DFT results

Task: estimate the PBEsol result for CdAuF5 (cadmium gold fluoride) in P-1, triclinic (under biaxial strain of -0.75% in the (001) plane).
Answer: calculated energy gap 2.09 eV

Task: estimate the r2SCAN result for Li2InBiBr6 (lithium indium bismuth bromide) in R-3, rhombohedral.
Answer: aggregate shear-wave velocity VS 1.324 km/s and θD from the mean sound velocity 136.5 K

Q: What does MS1 give for ordered Mg0.4Cd0.6S in I-4m2, tetragonal?
A: The hole conductivity effective mass (directional harmonic mean) is 0.570 m₀.

Task: estimate the r2SCAN result for PbGe3SSe3 in Cm, monoclinic (-1.5% axial strain in the [010] direction).
Answer: total energy per atom referenced to zero strain 0.871 meV/atom and applied uniaxial stress (σ > 0 for tension) -0.725 GPa